DFT results

tetragonal HfNbSn in I4/mmm | PET-MAD-S 1.6 (machine-learned potential) | volume per atom 20.9 Å³/atom